First-principles data

- Zn2GaAl3O8 [Cm], +3% uniaxial strain along [010]: DFT-LDA theoretical bandgap energy 2.20 eV
- SnSb2Te4, sheet, +6% uniaxial strain in its plane, at right angles to a shortest lattice vector, other dimensions held: DFT-LDA (remark: doubtful: the gap is so narrow that the bands may be crossed or inverted) theoretical Eg (direct) 0.599 eV